DFT results

formula, symmetry, case, functional, remark, result
W12Pt2AgAl, P2/m, -, LAK, -, volume 15.9 Å³/atom
orthorhombic TaVN2, "Pmm2, orthorhombic", -, DFT-r2SCAN, -, density 11.05 g/cm³; mean distance to the nearest neighbour 2.140 Å; lattice constant a 2.781 Å; lattice constant b 2.862 Å; lattice constant c 4.908 Å; mean distance from the Ta site to its 6 nearest neighbours 2.171 Å
MgHgBr4, -, two-dimensional (2D) nanosheet, HSE03, -, electron affinity 4.50 eV
In3GaSe4, P3m1, +2% uniaxial strain along [11-20], PBE+D3(BJ), doubtful: the gap is so narrow that the bands may be inverted, hole mass (harmonic mean over directions) 0.089 m_e
MoSeTe, -, "sheet, +3% uniaxial strain along a shortest lattice vector", Stillinger-Weber (force field), -, lowest optical phonon at the zone centre (negative if imaginary) 136.1 cm⁻¹
trigonal InGaSe2, "P3m1, trigonal", uniaxial [11-20] strain of +3%, PBEsol+D3(BJ), -, volume 25.6 Å³/atom
rhombohedral Pd3Bi2Te2, "R-3m, rhombohedral", -, DFT-PBEsol, -, elastic constant C33 151.8 GPa; elastic constant C44 29.70 GPa; Poisson's ratio (Hill average) 0.341; longitudinal speed of sound in a polycrystal 3.494 km/s; transverse speed of sound in a polycrystal 1.716 km/s; elastic Debye temperature 203.4 K
monoclinic HfSnTi2O8, "P2, monoclinic", -, DFT (LDA), doubtful, hole mass (harmonic mean over directions) 2.585 m_e